r²SCAN+U run on triclinic Ca₂MnTaO₆ (P-1) finished: ratio of bulk to shear moduli (K/G) = 1.88, longitudinal elastic wave velocity (v_l) = 6.92 km/s, transverse speed of sound = 3.86 km/s, Debye-averaged speed of sound = 4.30 km/s, θ_D = 564 K, minimum lattice thermal conductivity = 1.6 W/(m·K)
DFT-r2SCAN run on hexagonal Sr₃GaN₃ (P6₃/m) finished: ratio of bulk to shear moduli (K/G) = 1.64, longitudinal elastic wave velocity (v_l) = 5.14 km/s, transverse speed of sound = 2.98 km/s, Debye-averaged speed of sound = 3.31 km/s, θ_D = 368 K, minimum lattice thermal conductivity = 0.86 W/(m·K)
r²SCAN+rVV10 run on triclinic C₂₀H₈CoN₆S₈ (P-1) finished: ratio of bulk to shear moduli (K/G) = 2.29, longitudinal elastic wave velocity (v_l) = 3.30 km/s, transverse speed of sound = 1.74 km/s, Debye-averaged speed of sound = 1.94 km/s, θ_D = 243 K, minimum lattice thermal conductivity = 0.67 W/(m·K)
DFT-r2SCAN run on Rh2O3(II)-type indium(III) oxide finished: ratio of bulk to shear moduli (K/G) = 2.44, longitudinal elastic wave velocity (v_l) = 6.16 km/s, transverse speed of sound = 3.17 km/s, Debye-averaged speed of sound = 3.55 km/s, θ_D = 457 K, minimum lattice thermal conductivity = 1.3 W/(m·K)
DFT-r2SCAN run on cubic V₆MnIn (Pm-3) (remark: metallic, and in good metals electrons carry most of the heat) finished: ratio of bulk to shear moduli (K/G) = 1.81, longitudinal elastic wave velocity (v_l) = 6.23 km/s, transverse speed of sound = 3.51 km/s, Debye-averaged speed of sound = 3.91 km/s, θ_D = 481 K, minimum lattice thermal conductivity = 1.3 W/(m·K)
DFT-r2SCAN run on alpha-MnTe (P63/mmc) finished: ratio of bulk to shear moduli (K/G) = 2.16, longitudinal elastic wave velocity (v_l) = 3.76 km/s, transverse speed of sound = 2.01 km/s, Debye-averaged speed of sound = 2.24 km/s, θ_D = 230 K, minimum lattice thermal conductivity = 0.51 W/(m·K) [measured: longitudinal speed of sound 3.42 km/s (hexagonal, 82 K, in 40 kOe magnetic field), transverse speed of sound 1.83 km/s (hexagonal, 81 K, in 40 kOe magnetic field), Debye temperature 160 K (hexagonal)]
DFT-r2SCAN run on BaPt2ZnGa (I-4m2) (remark: metallic, and in good metals electrons carry most of the heat) finished: ratio of bulk to shear moduli (K/G) = 3.85, longitudinal elastic wave velocity (v_l) = 3.39 km/s, transverse speed of sound = 1.49 km/s, Debye-averaged speed of sound = 1.68 km/s, θ_D = 181 K, minimum lattice thermal conductivity = 0.46 W/(m·K)
DFT-r2SCAN run on rhombohedral MgGa₂TiO₆ (R3) finished: ratio of bulk to shear moduli (K/G) = 2.29, longitudinal elastic wave velocity (v_l) = 7.94 km/s, transverse speed of sound = 4.17 km/s, Debye-averaged speed of sound = 4.67 km/s, θ_D = 647 K, minimum lattice thermal conductivity = 2.0 W/(m·K)